Computed values

At the r2SCAN ΔSCF on HSE06 geometries level, an O atom (bonded to 2 Si at 1.72 to 1.73 Å and 1 Al at 1.97 Å; 0.2 Å into the amorphous Al2O3 from the interface) in a stack of Si(001) with an overlayer of Al2O3 (remark: atoms' shifts narrowly missed their lab check; one small model of the interface) shows a ΔBE(O 1s) vs. the amorphous Al2O3 interior mean of 0.70 eV.

According to DFT-HSE06, a molecule of O2 occupying an interstice in an amorphous oxide of In and Zn in the atomic ratio 2:1 (void-adjacent site where it sits as triplet O2 in charge state 0, neither O bonded to a metal, EF at the CBM, relative to O2 gas) (remark: a learned potential made the glass; not checked against measurements, and a related check on crystals missed; without dispersion; one site in one model) has a defect formation energy, q = 0 of 1.22 eV, a defect formation energy, q = -1 of 0.46 eV and a defect formation energy, q = -2 of -0.06 eV.

At the RPBE on r2SCAN geometries level, Al on Rh's site at the coherent twin boundary on (111) in Rh (Fm-3m) (remark: not checked against measurements) shows a segregation energy at the site closest to the fault plane (negative = bound) of -0.064 eV and a ΔE_seg (most favorable site near the fault, negative = segregation favored) of -0.067 eV.

According to r2SCAN + transition-state theory with a kT/h prefactor, O vacancy near the amorphous Al2O3/amorphous InGa3Zn2O8 interface (1.3 Å into the amorphous Al2O3 from interface 2, total charge 0, reaction: the O vacancy + H2 → 2 H on its cations) (remark: one path at one site in one model; not checked against measurements) has a zero-point-corrected log10 of the reverse reaction rate in s⁻¹ at 125 °C of -6.4 and a zero-point-corrected log10 of the reverse reaction rate in s⁻¹ at 400 °C of 1.7.

According to PBEsol on HSE06 geometries, a N-for-O substitution in cubic Y2O3 (charge 0, spin 1/2, about C1 symmetry, nucleus: Y with 5 O at 2.24 to 2.35 Å and 1 N at 2.32 Å, 2.32 Å from the atom with the most spin) has a local spin population from Voronoi analysis of -0.004 electrons.

At the transition-state theory on r2SCAN+rVV10 level, MoO2Cl2 adsorbed on a full inhibitor layer of benzotriazole (bound by benzotriazole + OH* → C6H4N3* + H2O; 3.6 per nm²) on a-Al2O3 with a surface OH coverage of 7.2 per nm² (surface cell area 1.11 nm²) (remark: not checked against measurements; one patch of a glass that a learned potential made; the slab has a lower form; with estimated vibrations) shows a log10(k_des/s⁻¹) for molecular desorption at 250 °C of 13.0.

At the rev-vdW-DF2 level, Ni(CH2CHCH) on the Ni/Si-terminated (111) surface of NiSi shows a shortest Ni-Si distance (adsorbate Ni, surface Si) of 2.22 angstrom, a shortest adsorbate-surface Ni-Ni bond length of 2.54 angstrom, a shortest C-Si distance (adsorbate C, surface Si) of 1.87 angstrom, a largest Ni-C bond length inside the adsorbate of 2.25 angstrom, a largest C-H bond length inside the adsorbate of 1.11 angstrom and a longest intra-adsorbate C-C bond length of 1.51 angstrom.

At the harmonic transition-state theory on rev-vdW-DF2 level, the surface dissociation step CH3CO* + * → CH3C* + O* on Al/Rh-terminated RhAl(110) (remark: this method missed its lab check on barriers) shows a log₁₀ of the forward rate constant kf (s⁻¹) at 200 °C of 0.7, a log₁₀ of the forward rate constant kf (s⁻¹) at 300 °C of 2.7, a log₁₀ of the forward rate constant kf (s⁻¹) at 400 °C of 4.1 and a log10 kb (s⁻¹ per site, unit coverages) at 300 °C of 2.6.

According to B3LYP-D4/C-PCM, the aqueous cleavage of the Ge-O bond of GeH2(GeH3)-OH (a cluster model of germanium) by HF with H3O⁺ (3 further explicit waters, etchant at 1 mol/L, its parts already together, associative path) (remark: this method missed its lab check; rough, as its top isn't a saddle) has a ΔG(lower → upper point) at T = 25 °C using the barrier-determining pair from ωB97M-V of 8.4 kJ mol⁻¹.

At the transition-state theory on HSE06-D3(BJ)//r2SCAN+rVV10 level, the reaction O-AlMe(OiPr)* + NH3 → O-Al(NH2)(OiPr)* + CH4 (co-reactant's ligand exchange; following O-H* + AlMe2(OiPr) → O-AlMe(OiPr)* + CH4; the grafted Al is bonded to one O and one OH of the surface) on hydroxylated α-cristobalite SiO2(101) with 4.9 single silanols per nm² (1.63 nm² supercell) (remark: r2SCAN+rVV10 missed its lab check on barriers) shows a log10 of the rate constant in s⁻¹ from the adsorbed state at 400 °C of 1.3.

At the PBE0-D3(BJ) level, gaseous Hf(NMe2)4(NH3) shows a molecular dipole moment of 3.81 D, an E_HOMO of -5.15 eV, a theoretical H-L gap of 4.55 eV, a zero-point vibrational energy (ZPVE) of 950.9 kJ mol⁻¹, a molar entropy under standard conditions of pressure, 298 K of 677 J/(mol K) and a harmonic vibrational frequency of the most intense IR band of 2950 cm-1.

At the DD-RSH-CAM + a hydrogenic model with r2SCAN's band mass level, an O-for-N substitution in wurtzite InN (remark: an unsure finite-size correction; this method missed its lab check) shows a trap level Et − Ev (0/+) of 0.68 eV and a trap depth Ec − Et (0/+) of 0.00 eV.

At the CCSD(T)//ωB97X-D3(BJ) level, the gas-phase dissociative ionization e⁻ + AlMe(PH3) → Al(PH3)⁺ + CH3 + 2 e⁻ (remark: not checked against measurements) shows a 0 K thermochemical limit for the reaction of 8.27 eV.

At the ωB97X-D3(BJ) level, the product complex of the gas-phase ligand exchange Al(CH3)2Cl + AlCl3 → Al(CH3)Cl2 + Al(CH3)Cl2 (singlet) shows a S − S(separated reactants) at 298 K and 1 bar of -172.4 J/(mol K), a r_Al–Cl (extra reactant–reactant bond) of 2.27 angstrom, a Mayer bond order for the additional inter-reactant Al-Cl bond of 0.67 and a net Hirshfeld charge on the first reactant moiety of -0.09 e.

According to DFT-PBEsol, the (100) TiN surface (Fm-3m) (reconstruction not included) (remark: not checked against measurements) has a work function Φ of 2.99 eV. In experiments on TiN (Fm-3m), the work function is 4.6 eV.

According to HSE06 on r2SCAN+rVV10 geometries, wurtzite AlN with 20.8% Sc on the cation sublattice (σ = 0, Al38Sc10N48 SQS (one configuration), homogeneous P reversal, wurtzite → h-BN-like → inverted wurtzite) (remark: not checked against measurements) has a polarization switching barrier of 136.9 meV per formula unit.